With r2SCAN, we obtain for the hexagonal PrMgPt (10-10) surface [P-62m, #189] (Pr-terminated, with Pt beneath) a vacuum work function of 2.82 eV.
Calculations on the orthorhombic CaAuSn (101) surface [Imm2, #44] (Ca-terminated, with 2 Au beneath) with r2SCAN yield a vacuum work function of 2.58 eV.
With r2SCAN, we obtain for the (100) surface of Zr8Pd3Zn [P4/mmm] (ending in Zr4PdZn over Zr4Pd2) a vacuum work function of 3.52 eV.
Calculations on the (10-11) surface of Ta5Al3C [P63/mcm] (ending in half a plane of TaAl over TaAl and TaAl) with r2SCAN yield a vacuum work function of 4.21 eV.
With r2SCAN, we obtain for the tetragonal LaMnCoSi2 (103) surface [I-4m2, #119] (Co-terminated, with Si beneath) a vacuum work function of 3.74 eV.
Calculations on the tetragonal Sc11Si10 (001) surface [I4/mmm, #139] (terminated by 4 Sc, with Si beneath) with r2SCAN yield a vacuum work function of 3.16 eV.
With r2SCAN, we obtain for the hexagonal La3NiIr2Zn3 (10-10) surface [P-62m, #189] (terminated by half a plane of Zn, with LaNiZn beneath) a vacuum work function of 3.15 eV.
Calculations on the (100) surface of PrTi2Al20 [Fd-3m] (ending in 4 Al over Al) with r2SCAN yield a vacuum work function of 4.35 eV.
Calculations on the hexagonal Sc2Fe3Al (10-11) surface [P6_3/mmc, #194] (ScFe-terminated, with Sc beneath) with r2SCAN yield a vacuum work function of 3.14 eV.
With r2SCAN, we obtain for the tetragonal BaRuZn2Ga (100) surface [P4/mmm, #123] (terminated by half a plane of BaZn, with RuZnGa beneath) a vacuum work function of 2.71 eV.
Calculations on the B2 cobalt monoaluminide (100) surface (Co-terminated, with Al beneath) with r2SCAN yield a vacuum work function of 4.20 eV.
Calculations on the orthorhombic Ga2VO4 (011) surface [Imma, #74] (Ga-terminated, with Ga and O beneath) with r2SCAN yield a vacuum work function of 5.11 eV.